{"compound": "O4Sn3Zn", "space_group": "Pmm2", "method": "HSE06 hybrid DFT", "me* [m_e]": 0.43}
{"compound": "TiAuGa", "space_group": "F-43m", "method": "LMBJ", "me* [m_e]": 0.84}
{"compound": "FrLi3S2", "space_group": "P-3m1", "method": "r2SCAN+SOC", "me* [m_e]": 0.41}
{"compound": "Al6N5P", "space_group": "P31m", "method": "EV93", "me* [m_e]": 0.31}
{"compound": "CsYCdI6", "space_group": "P312", "method": "r2SCAN meta-GGA", "me* [m_e]": 0.80}
{"compound": "HgO4W", "space_group": "I41/a", "method": "r2SCAN meta-GGA", "me* [m_e]": 0.58}
{"compound": "Al4As4InSb", "space_group": "Imm2", "method": "DFT (PBEsol)", "me* [m_e]": 0.11}
{"compound": "In2CH2", "space_group": "P-3m1", "method": "TM", "me* [m_e]": 0.45}
{"compound": "BCuHgTe4Zn", "space_group": "I-4", "method": "AM05+U", "me* [m_e]": 0.07}
{"compound": "AlKS4Zn2", "space_group": "I-42m", "method": "DFT (PBEsol)", "me* [m_e]": 0.20}
{"compound": "Rb2K3NaO2Te", "space_group": "Pmm2", "method": "DFT (PBEsol)", "me* [m_e]": 0.38}
{"compound": "As2Ca4MgP2Zn", "space_group": "Cm", "method": "TASK", "me* [m_e]": 0.38}
{"compound": "Br2Cl2HgNa2", "space_group": "C2", "method": "MVS", "me* [m_e]": 0.52}
{"compound": "Al2B2GaN5", "space_group": "Imm2", "method": "r2SCAN meta-GGA", "me* [m_e]": 0.42}
{"compound": "Ag2HfSe3", "space_group": "Imm2", "method": "TPSS", "me* [m_e]": 0.29}
{"compound": "Al4GaN5", "space_group": "I-4", "method": "DFT (PBEsol)", "remark": "doubtful", "me* [m_e]": 0.37}
{"compound": "HfSnGe2O8", "space_group": "Cmm2", "method": "DFT (PBEsol)", "me* [m_e]": 0.27}
{"compound": "As2B4NP", "space_group": "Pm", "method": "HSE06 hybrid DFT", "me* [m_e]": 0.48}
{"compound": "BaBi2Na2Sr", "space_group": "P-4m2", "method": "LDA (VWN)", "me* [m_e]": 0.12}
{"compound": "BiBrCa3Cl2", "space_group": "P4/mmm", "method": "vdW-DF2", "me* [m_e]": 0.43}
{"compound": "Cu4Cd2SiGeS8", "space_group": "Pm", "method": "r2SCAN meta-GGA", "me* [m_e]": 0.20}
{"compound": "Ag2Se2Sr", "space_group": "P-3m1", "method": "WC", "me* [m_e]": 0.07}
{"compound": "CsF6GaRb2", "space_group": "P-1", "method": "DFT (PBEsol)", "me* [m_e]": 0.48}
{"compound": "AcCsS2", "space_group": "P63/mmc", "method": "r2SCAN meta-GGA", "me* [m_e]": 0.58}